Computed values

| formula | case | theory | remark | lower bound on the uptake rate on Ru(0001) relative to that on SiOCH at 150 °C, as log10 | lower bound on the uptake rate on Ru(0001) relative to that on SiOCH at 250 °C, as log10 | lower bound on the uptake rate on Ru(0001) relative to that on SiOCH at 350 °C, as log10 | log10(uptake rate on Ru(0001) / uptake rate on SiOCH) at 150 °C, upper limit | log10(uptake rate on Ru(0001) / uptake rate on SiOCH) at 250 °C, upper limit | log10(uptake rate on Ru(0001) / uptake rate on SiOCH) at 350 °C, upper limit |
|---|---|---|---|---|---|---|---|---|---|
| pristine Ru(0001) against a methylated amorphous SiO$_{2}$ model of SiOCH bearing 2.8 Si-CH$_{3}$ and 1.4 OH groups per nm² | initial uptake of (1,3-cyclohexadiene)(p-cymene)ruthenium after the inhibitor acetic acid (100 Pa; a layer with a one-molecule gap in each cell wherever it stays, which leaves SiOCH with none), partial pressure of the precursor: 10 Pa | transition-state theory on rev-vdW-DF2//r2SCAN+rVV10 (no better than guessing on published processes) | this method missed its lab check on sticking probabilities; first steps on ideal surfaces, not a film's selectivity; one patch of a glass that a learned potential made; the limits are for a further step that takes 1 s or no time; the slab may have a lower form; this approach missed its lab check on selectivity; uptake on Ru(0001) is rough; uptake on SiOCH may be too low | -10.8 | -8.7 | -7.2 | -4.5 | -1.1 | 1.3 |